Calculated properties

GaNiMnTi (space group F-43m, No. 216); r²SCAN; net moment 0.00 μB/atom
Co2Ge3 (space group C2/c, No. 15); r²SCAN; net moment 0.00 μB/atom
Pu3YRb4O12 (space group Immm, No. 71); r2SCAN+U; net moment 0.00 μB/atom
C2H8Cl2CoN4S2 (space group Cc, No. 9); r2SCAN+rVV10; net moment 0.16 μB/atom
FeZrC (space group P-62m, No. 189); r²SCAN; net moment 0.00 μB/atom
Pd2CoO6 (space group P-31m, No. 162); r2SCAN+U+rVV10; net moment 0.00 μB/atom
VTl2Br6 (space group C2/m, No. 12); r2SCAN+U+rVV10; net moment 0.11 μB/atom
ordered La3In0.8Ga0.2 (space group P4/mmm, No. 123); r²SCAN; net moment 0.18 μB/atom
KIrAsO6 (space group P312); r²SCAN; net moment 0.00 μB/atom
CdCuK2F6 (space group Cmmm, No. 65); r2SCAN+U; net moment 0.00 μB/atom
PtAgF6 (space group C2/m, No. 12); r²SCAN; net moment 0.00 μB/atom
Zn3CuSe4 (space group P-43m, No. 215); r²SCAN; net moment 0.00 μB/atom